| Compound | Symmetry | Functional | Remark | Result |
|---|---|---|---|---|
| hexagonal chromium diarsenide | P6₃/mmc | PET-OMat-S (machine-learned potential) | - | elastic stiffness constant C44 39.69 GPa; Hill-averaged Poisson ratio 0.347; speed of sound (longitudinal, polycrystalline) 4.548 km/s; polycrystalline shear wave velocity 2.202 km/s; Debye temperature (elastic) 283.2 K |
| rhombohedral silver orthotellurate | R3̄ | GGA-PBEsol | - | elastic stiffness constant C44 23.95 GPa; Hill-averaged Poisson ratio 0.386; speed of sound (longitudinal, polycrystalline) 3.396 km/s; polycrystalline shear wave velocity 1.461 km/s; Debye temperature (elastic) 203.6 K |
| Cs2HgSiSe4 | I-42m | PET-OMat-S (machine-learned potential) | - | elastic stiffness constant C44 0.39 GPa; Hill-averaged Poisson ratio 0.387; speed of sound (longitudinal, polycrystalline) 2.156 km/s; polycrystalline shear wave velocity 0.925 km/s; Debye temperature (elastic) 95.82 K |
| Y3Sc2Al2N7 | R-3m | GGA-PBEsol | - | elastic stiffness constant C44 123.2 GPa; Hill-averaged Poisson ratio 0.251; speed of sound (longitudinal, polycrystalline) 8.252 km/s; polycrystalline shear wave velocity 4.757 km/s; Debye temperature (elastic) 693.1 K |
| tetragonal CuAu₂Zn | P4/mmm | MACE-MPA-0 (machine-learned potential) | - | elastic stiffness constant C44 55.25 GPa; Hill-averaged Poisson ratio 0.408; speed of sound (longitudinal, polycrystalline) 3.342 km/s; polycrystalline shear wave velocity 1.315 km/s; Debye temperature (elastic) 177.8 K |
| AgCdAsS4 | I-4 | MACE-MPA-0 (machine-learned potential) | - | elastic stiffness constant C44 15.84 GPa; Hill-averaged Poisson ratio 0.257; speed of sound (longitudinal, polycrystalline) 3.241 km/s; polycrystalline shear wave velocity 1.854 km/s; Debye temperature (elastic) 211.6 K |
| tetragonal Mg₂CdZnO₄ | P4̄m2 | SevenNet-0 (machine-learned potential) | - | elastic stiffness constant C44 52.42 GPa; Hill-averaged Poisson ratio 0.358; speed of sound (longitudinal, polycrystalline) 5.935 km/s; polycrystalline shear wave velocity 2.793 km/s; Debye temperature (elastic) 393.9 K |
| Zr2CrAu | Fm-3m | HSE12s | doubtful: a missing or small moment may come from starting with too little spin, or none | elastic stiffness constant C44 41.64 GPa |
| cubic IrRhCdAl | F4̄3m | GGA-PBEsol | - | elastic stiffness constant C44 86.97 GPa; Hill-averaged Poisson ratio 0.338; speed of sound (longitudinal, polycrystalline) 4.991 km/s; polycrystalline shear wave velocity 2.468 km/s; Debye temperature (elastic) 336.1 K |
| tetragonal Sr₃Sc₂O₅Te | P4/mmm | SevenNet-l3i5 (machine-learned potential) | - | elastic stiffness constant C44 29.21 GPa; Hill-averaged Poisson ratio 0.304; speed of sound (longitudinal, polycrystalline) 5.203 km/s; polycrystalline shear wave velocity 2.759 km/s; Debye temperature (elastic) 350.7 K |
| tetragonal Sr₃PbS₄ | P4/mmm | SevenNet-0 (machine-learned potential) | - | elastic stiffness constant C44 17.70 GPa; Hill-averaged Poisson ratio 0.283; speed of sound (longitudinal, polycrystalline) 4.293 km/s; polycrystalline shear wave velocity 2.360 km/s; Debye temperature (elastic) 258.9 K |
| CrGe4 | Im-3m | HSE | - | elastic stiffness constant C44 46.73 GPa; maximum local spin moment 2.783 μ_B; Hill-averaged Poisson ratio 0.251; speed of sound (longitudinal, polycrystalline) 4.502 km/s; polycrystalline shear wave velocity 2.596 km/s; Debye temperature (elastic) 323.5 K |
| trigonal RbCdIrBr₆ | P312 | MACE-MPA-0+D3(BJ) (machine-learned potential) | - | elastic stiffness constant C44 6.49 GPa; highest phonon frequency at q = 0 for the cell used in the calculation 213.5 1/cm; Hill-averaged Poisson ratio 0.309; speed of sound (longitudinal, polycrystalline) 2.228 km/s; polycrystalline shear wave velocity 1.172 km/s; Debye temperature (elastic) 119.7 K |
| tetragonal Sr₂SH₂ | I4/mmm | PET-MAD-S 1.6 (machine-learned potential) | - | elastic stiffness constant C44 16.71 GPa; Hill-averaged Poisson ratio 0.257; speed of sound (longitudinal, polycrystalline) 4.830 km/s; polycrystalline shear wave velocity 2.761 km/s; Debye temperature (elastic) 343.2 K |
| tetragonal AuIn₃As₂Te₂ | P4̄m2 | PET-OMat-S (machine-learned potential) | - | elastic stiffness constant C44 26.80 GPa; Hill-averaged Poisson ratio 0.312; speed of sound (longitudinal, polycrystalline) 3.376 km/s; polycrystalline shear wave velocity 1.764 km/s; Debye temperature (elastic) 185.0 K |
| rhombohedral CuAlSn₂O₆ | R3 | HSE | - | elastic stiffness constant C44 66.85 GPa; Hill-averaged Poisson ratio 0.301; speed of sound (longitudinal, polycrystalline) 6.723 km/s; polycrystalline shear wave velocity 3.588 km/s; Debye temperature (elastic) 539.2 K |